formula  space group  functional  average energy of a set of vacancies [eV]
SmNiSi<sub>2</sub>  Cmcm  r²SCAN  1.90